Calculated properties

## In2Al3As3Sb2 (Imm2), +0.5% biaxial strain in the (001) plane
r2SCAN meta-GGA results
effective mass of electrons: 0.09 m_e

## rhombohedral PbLa2I2 (R-3m, rhombohedral), biaxially strained by -0.5% in the (001) plane
rev-vdW-DF2 results
remark: doubtful: the gap is so narrow that the bands may be inverted
effective mass of electrons: 0.31 m_e

## rhombohedral AgRuF6 (R-3, rhombohedral), +2.4% axial strain in the [0001] direction
HSE06 hybrid DFT results
remark: doubtful
effective mass of electrons: 4.22 m_e

## triclinic C20H13Br2Sb (P-1, triclinic)
rVV10 results
remark: doubtful: it relaxed to a cell whose proportions differ from the given one's by over 8%
effective mass of electrons: 3.97 m_e

## rhombohedral VInMg2O6 (R3, rhombohedral)
DFT (PBEsol) results
effective mass of electrons: 1.08 m_e

## monoclinic GeSi5 (P2/c, monoclinic)
DFT (PBEsol) results
remark: doubtful
effective mass of electrons: 0.28 m_e

## Mg5HgSTe5 (Pmm2), on the lattice of Cd5HgSTe5
HSE06 hybrid DFT results
effective mass of electrons: 0.18 m_e

## vacancy-ordered double perovskite Rb2SeBr6 (Fm-3m, cubic), pressurized to 4 GPa
mTASK results
effective mass of electrons: 0.35 m_e

## MgGa2SnO6 (P-3m1)
r²SCAN+D3(BJ) results
effective mass of electrons: 0.31 m_e

## monoclinic S (C2/c, monoclinic), pressurized to 4 GPa
r²SCAN+D3(BJ) results
effective mass of electrons: 0.77 m_e

## SiBr4 (C2/c), at 8 GPa
EV93 results
effective mass of electrons: 1.24 m_e

## SrMoS4 (I41/amd), +1.5% biaxial strain in the (001) plane
vdW-DF-cx results
effective mass of electrons: 0.58 m_e